Computed values

V2Ba2O7 in C2/m, yttrium atom occupying a barium lattice site, dopant: Y, 16.7%
functional: DFT (PBEsol)
net spin moment of the cell: 1 μB
largest spin moment on one atom: 0.141 μB

Pt7Rh5 in C2/m
functional: r2SCAN+SOC
density of states within about 0.4 eV of the Fermi level: 1.479 states/eV per atom

(010) CaRbBrI2 surface in P21/m, 4.6-Å-thick slab
functional: HSE06 hybrid DFT
mean distance to the nearest neighbour: 2.951 Å
distance between the film's outermost nuclei: 4.184 Å
shortest distance between two atoms: 2.709 Å

Mg9Ca2Ba in C2/m, copper atom occupying a magnesium lattice site (site 2 of 3), site fraction 1/27
functional: r2SCAN meta-GGA
substitution energy: 0.43 eV

Al6Pd4Ca in P-6m2, neutral vacancy on the aluminum sublattice (11-fold site), 33-atom simulation cell
functional: HSEsol
density of states within about 0.4 eV of the Fermi level: 0.315 states/eV per atom

HgCd2Mg3S6 in Cm, gold atom occupying a cadmium lattice site (site 2 of 2), site fraction 1/6
functional: r2SCAN meta-GGA
lattice constant a: 13.56 Å
lattice constant b: 4.109 Å
lattice constant c: 11.30 Å
mean distance from the doped site to its 4 nearest neighbours: 2.522 Å
change in volume per atom: -0.798 %

(100) Al2ScSi surface in I-4m2, 7.7-Å-thick slab
functional: r2SCAN+D3(BJ)
density of states within about 0.2 eV of the Fermi level: 0.497 states/eV per atom

NbBa5N4F2 in Amm2, carbon atom occupying a nitrogen lattice site (4-fold site), site fraction 1/16
functional: HSE06 hybrid DFT
substitution energy: 2.36 eV

rock-salt InP in Fm-3m, Ni substituting for In, 1 in 16
functional: r2SCAN meta-GGA
lattice constant a: 5.464 Å
mean distance from the doped site to its 6 nearest neighbours: 2.382 Å
change in volume per atom: -1.538 %

HgPb2S2I2 in C2/m
functional: DFT (PBEsol)
remark: doubtful
hole mass (harmonic mean over directions): 1.162 m_e

V3NbTa2N6 in P-6, neutral vacancy on the tantalum sublattice (site 2 of 2), 36 atoms per supercell, pure elements as reference
functional: DFT (PBEsol)
defect formation energy: 5.06 eV

Mo4Sc4B5C in P1
functional: r2SCAN+D3(BJ)
density of states within about 0.4 eV of the Fermi level: 0.444 states/eV per atom

Ni4TaZrSi4 in Cmmm
functional: HISS
theoretical band gap: 0.00 eV

Al2Ga5Sb7 in R3m, neutral vacancy on the gallium sublattice (site 4 of 5), 42 atoms per supercell, pure elements as reference
functional: HSE06 hybrid DFT
remark: doubtful: it includes the strain energy of another functional's geometry
defect formation energy: 3.01 eV

(010) PtSeTe surface in C2/m, 9.9-Å-thick slab
functional: HSE06 hybrid DFT
density of states within about 0.2 eV of the Fermi level: 0.321 states/eV per atom

BaS3 in Aea2, (100) surface, 3.4 Å film
functional: DFT (PBEsol)
electron affinity: 3.20 eV